DFT results

The (101) surface of GdAg2Si2 (I4/mmm) (ending in Gd over Ag and, on the other side, ending in Ag over Si) was studied in r2SCAN meta-GGA, where its mean surface energy equals 1.40 J/m² and its mean tensile surface stress averaged over directions equals 0.7 N/m. The (111) surface of HoAuPb (F-43m) (ending in Pb over Au and, on the other side, ending in Ho over Au) was studied in r2SCAN meta-GGA, where its mean surface energy equals 1.18 J/m² and its mean tensile surface stress averaged over directions equals -0.1 N/m. Within r2SCAN meta-GGA, the (20-1) surface of matsubaraite (Sr4Ti5Si4O22) (C2/m) (terminated by a half layer of O over Sr and O and, on the other side, terminated by a half layer of O over TiO2) is found to have a mean surface energy of 1.18 J/m², a filled surface states above valence top of 0.34 eV and a mean tensile surface stress averaged over directions of -0.6 N/m. Within r2SCAN meta-GGA, Bi4O4Se3 (102) (Amm2) (terminated by O over Bi and, on the other side, terminated by Se over O) is found to have a mean surface energy of 0.49 J/m² and a mean tensile surface stress averaged over directions of 0.9 N/m.